DFT results

NbW (Cmmm, orthorhombic)
functional: r2SCAN
density: 13.72 g/cm³
mean distance to the nearest neighbour: 2.790 Å
lattice constant a: 3.217 Å
lattice constant b: 4.559 Å
lattice constant c: 4.568 Å
mean distance from the W site to its 8 nearest neighbours: 2.792 Å

RbCO3 (R-3c), on the lattice of CsCO3
functional: PBEsol
remark: without LO-TO splitting
highest zone-center phonon frequency: 1421 cm-1